{"formula": "cubic In2O3", "case": "F-F pair (F_O–F_i), global-minimum configuration found for each charge state", "xc": "DD-r2SCAN", "remark": "not checked against measurements", "charge-state transition level (+1/0) referenced to the VBM [eV]": 0.87, "d(E_T − E_V)/dp, +1/0 level [meV/GPa]": -11, "pressure coefficient of the depth of the (+1/0) charge transition level below the conduction band edge [meV/GPa]": 46}
{"formula": "substitutional C on the Se site in freestanding 1T-PtSe2 monolayer", "xc": "HSE06", "remark": "a charge is only barely stable; such values missed their lab check", "acceptor ionization energy (0/-1) [eV]": 1.89, "charge-state transition level (0/-1) under the CBM [eV]": 0.09, "ε(0/-1) vs. vacuum [eV]": -4.25}
{"formula": "sinoite (Si2N2O)", "case": "N vacancy (VN), spin-polarized, total moment 0 μB at charge state +3 and 1 μB at charge state +2", "xc": "HISS", "remark": "the same atoms are lower as another defect; one charge is never the lowest (negative U); this method missed its lab check", "charge-state transition level (+3/+2) referenced to the VBM [eV]": 1.35, "charge-state transition level (+3/+2) under the CBM [eV]": 6.08}
{"formula": "t-ZrO2", "case": "O-site As (AsO)", "xc": "G0W0@r2SCAN + r2SCAN relaxation energies", "remark": "the host's gap may be too narrow; not converged with the cell's size; not checked against measurements", "charge-state transition level (+1/-1) referenced to the VBM [eV]": 3.74}